Calculated properties

Q: What does r²SCAN+SOC give for holes in BiMgSbSr2 [Cmc21] (remark: The undoped crystal's own electrons and holes change the coefficient by 10 μV/K or more up to 10¹⁸ per cm³ at 900 K, and the second set's often at heavier doping and lower temperature too. Those values hang on the gap, and on giving electrons and holes the same relaxation time. r2SCAN usually makes a gap too narrow. HSE06 gives these bands a gap of 0.88 eV)?
A: The S at carrier concentration 1e+18 cm⁻³ and T = 300 K is 453 uV/K, the S at carrier concentration 1e+19 cm⁻³ and T = 300 K is 263 uV/K, the S at carrier concentration 1e+20 cm⁻³ and T = 300 K is 112 uV/K and the S at carrier concentration 1e+21 cm⁻³ and T = 300 K is 21 uV/K.

Q: What does HSE06+SOC give for holes in Mg3O6W [P21/c]?
A: The S at carrier concentration 1e+18 cm⁻³ and T = 300 K is 701 uV/K, the S at carrier concentration 1e+19 cm⁻³ and T = 300 K is 503 uV/K, the S at carrier concentration 1e+20 cm⁻³ and T = 300 K is 309 uV/K and the S at carrier concentration 1e+21 cm⁻³ and T = 300 K is 136 uV/K.

Task: estimate the HSE06+SOC result for electrons in FNa5O16Si4Y4 [I-4].
Answer: S at carrier concentration 1e+18 cm⁻³ and T = 300 K -407 uV/K, S at carrier concentration 1e+19 cm⁻³ and T = 300 K -216 uV/K and S at carrier concentration 1e+20 cm⁻³ and T = 300 K -70 uV/K

Q: What does r²SCAN+SOC give for holes in CaGeO8P2 [C2/c]?
A: The S at carrier concentration 1e+18 cm⁻³ and T = 300 K is 613 uV/K, the S at carrier concentration 1e+19 cm⁻³ and T = 300 K is 416 uV/K, the S at carrier concentration 1e+20 cm⁻³ and T = 300 K is 226 uV/K and the S at carrier concentration 1e+21 cm⁻³ and T = 300 K is 92 uV/K.

Q: What does r²SCAN+SOC give for holes in Zn2GeO4 [P4122]?
A: The S at carrier concentration 1e+18 cm⁻³ and T = 300 K is 734 uV/K, the S at carrier concentration 1e+19 cm⁻³ and T = 300 K is 536 uV/K, the S at carrier concentration 1e+20 cm⁻³ and T = 300 K is 338 uV/K and the S at carrier concentration 1e+21 cm⁻³ and T = 300 K is 147 uV/K.

Q: What does r²SCAN+SOC give for electrons in vacancy-ordered double perovskite Cs2I6Te?
A: The S at carrier concentration 1e+18 cm⁻³ and T = 300 K is -454 uV/K, the S at carrier concentration 1e+19 cm⁻³ and T = 300 K is -261 uV/K, the S at carrier concentration 1e+20 cm⁻³ and T = 300 K is -99 uV/K and the S at carrier concentration 1e+21 cm⁻³ and T = 300 K is -22 uV/K.

Task: estimate the HSE06+SOC result for holes in wurtzite BeS [P63mc].
Answer: S at carrier concentration 1e+18 cm⁻³ and T = 300 K 508 uV/K, S at carrier concentration 1e+20 cm⁻³ and T = 300 K 156 uV/K and S at carrier concentration 1e+21 cm⁻³ and T = 300 K 52 uV/K

Q: What does r²SCAN+SOC give for holes in S2Tb [P21/c] (remark: The undoped crystal's own electrons and holes change the coefficient by 10 μV/K or more up to 10¹⁸ per cm³ at 600 K and up to 10¹⁹ at 900 K, and the second set's often at heavier doping and lower temperature too. Those values hang on the gap, and on giving electrons and holes the same relaxation time. r2SCAN usually makes a gap too narrow. In the DFT code and without spin-orbit coupling, HSE06 gives these bands a gap of 1.06 eV)?
A: The S at carrier concentration 1e+18 cm⁻³ and T = 300 K is 579 uV/K, the S at carrier concentration 1e+19 cm⁻³ and T = 300 K is 381 uV/K, the S at carrier concentration 1e+20 cm⁻³ and T = 300 K is 188 uV/K and the S at carrier concentration 1e+21 cm⁻³ and T = 300 K is 32 uV/K.